Simulation summary

Formula & Case & Method & Result \\
\hline
cubic lanthanum dihydride & (001) biaxial strain, ε = +0.5% & PBE & electronic density of states near the Fermi level (within about 0.2 eV) 0.328 states/eV per atom; avg. Fermi velocity v$_{F}$ 4.951 10⁵ m/s; strain energy per atom 0.173 meV per atom; half-trace of the in-plane stress tensor (compression negative) 0.446 GPa \\
NaCl-type hafnium carbide & - & r2SCAN & electronic density of states near the Fermi level (within about 0.2 eV) 0.118 states/eV per atom \\